DFT results

Formula, Symmetry, System, Functional, Result
rhombohedral CaAl2As2O7, "R32, #155", "(0001) slab, terminated by a half-occupied layer of Ca, with 3 O beneath", r2SCAN, filled surface states above valence top 0.32 eV; tensile surface stress averaged over directions -2.7 N/m
tetragonal MgAl2SiN4, "I-42m, #121", "(102) slab, terminated by 2 N, with MgAl2Si beneath", r2SCAN, filled surface states above valence top 0.84 eV; empty surface states below conduction bottom 0.23 eV; tensile surface stress averaged over directions -0.8 N/m